intermetallic Sr₄ZnIn, (110)-cut slab, thickness ≈ 8 Å
functional: HSE06
density of states within about 0.2 eV of the Fermi energy: 0.735 states/eV per atom

ScTeSe₄ (C2/m)
functional: rVV10
density of states within about 0.2 eV of the Fermi energy: 0.523 states/eV per atom
Hill shear modulus: 10.00 GPa
Hill Young's modulus EH: 27.49 GPa
Poisson's ratio from the Hill-averaged bulk and shear moduli: 0.374

Sc2TiZn3 (P4/mmm), (110) surface, 6.9 Å film
functional: r2SCAN
density of states within about 0.2 eV of the Fermi energy: 1.093 states/eV per atom

intermetallic LaAu₂Zn₂ (I4/mmm), (100) surface plane, film thickness 4.1 Å
functional: HSE06
remark: doubtful
density of states within about 0.2 eV of the Fermi energy: 0.583 states/eV per atom

WMoAl2 (P4mm), (110) surface, 11.4 Å film
functional: r2SCAN
density of states within about 0.2 eV of the Fermi energy: 0.422 states/eV per atom

intermetallic RhCoNiAl₃ (P4mm), (110) surface plane, film thickness 4.1 Å
functional: r2SCAN
density of states within about 0.2 eV of the Fermi energy: 0.506 states/eV per atom
DOS spin polarization near EF: -13.47 %
maximum local spin moment: 1.242 μB

intermetallic Au₂In (I4/mcm), (101) surface plane, film thickness 6.8 Å
functional: LDA
density of states within about 0.2 eV of the Fermi energy: 0.255 states/eV per atom

Ag8Al (I4/mmm), (001) surface, 6.1 Å film
functional: PBEsol
remark: doubtful: the k-mesh, or the interpolation on it, may be too coarse
density of states within about 0.2 eV of the Fermi energy: 0.271 states/eV per atom